First-principles data

Crystal; System; Method; Remark; Result
Ni(tmeda)(C2H5)Cl adsorbed on Al-terminated NiAl(100); tmeda: tetramethylethylenediamine; rev-vdW-DF2; "a bond is so stretched that an adsorbate may be little more than its pieces; a pose with a barely broken bond is lower; some starts fell apart, so it may be short-lived"; "shortest Ni–Al bond length between adsorbate and surface 2.48 Å; shortest H–Al bond length between adsorbate and surface 2.02 Å; shortest Cl–Al bond length between adsorbate and surface 2.45 Å; Ni-C bond length of the adsorbed species 1.95 Å; longest intra-adsorbate C-C bond length 1.53 Å; longest C-N bond length in the adsorbate 1.48 Å"
surface-bound Ni(CO) on aluminum-terminated Ni2Al3(10-11); -; rev-vdW-DF2; -; "shortest Ni–Al bond length between adsorbate and surface 2.32 Å; shortest bond between an Ni atom of the adsorbate and an Ni atom of the surface 2.54 Å; Ni-C bond length of the adsorbed species 1.74 Å; C-O bond length of the adsorbed species 1.16 Å"